Crystal	Symmetry	Case	Theory	Remark	Result
tetragonal MgZrBi	#129	-	r2SCAN+rVV10	-	density 7.59 g/cm³; cohesive energy 3.67 eV per atom; D(E<sub>F</sub>) 0.553 per eV per atom
orthorhombic Zn<sub>2</sub>ZrTi<sub>3</sub>O<sub>10</sub>	#57	-	DFT (r2SCAN)	-	average volume per atom 12 Å^3/atom
rhombohedral HfTi<sub>3</sub>C<sub>3</sub>N	#160	(01-18) face	DFT (r2SCAN)	on the second side of (01−18), N next to Hf, H to C and Hf	E<sub>a</sub>(NH<sub>3</sub>* dissociation, r2SCAN) 0.81 eV; E<sub>TS</sub> for NH<sub>3</sub> dissociation in r2SCAN -0.23 eV
cubic La<sub>3</sub>Cu<sub>3</sub>Sb<sub>4</sub>	#220	-	hybrid DFT (HSE06)	-	computed minimum direct band gap 0.57 eV; computed band gap including spin-orbit coupling 0.40 eV
rhombohedral KNa<sub>11</sub>Rh<sub>6</sub>F<sub>36</sub>	#146	-	DFT (r2SCAN)	the magnetic order is undecided	maximum local magnetic moment 0.58 μB; magnetization 0.00 T; min(E<sub>non</sub>-FM) − E<sub>FM</sub> -1 meV per magnetic atom
hexagonal MgRh<sub>2</sub>Ga	#194	(10-16) face	DFT (r2SCAN)	-	specific surface energy 1.6 J/m^2
Rb4Ca3WO8	P63/mmc	(10-10) surface	band alignment in G0W0 (on r2SCAN's bands)	about 0.9 eV less on a face of like energy; a learned potential puts a cut that couldn't be used 0.06 J/m² lower	ionisation energy of the most stable surface (G₀W₀) 5.31 eV; electron affinity χ at the G_0W_0 level 0.77 eV
tetragonal SrCu<sub>2</sub>Al<sub>2</sub>	#139	(103) face	DFT (r2SCAN)	-	vacuum work function 3.5 eV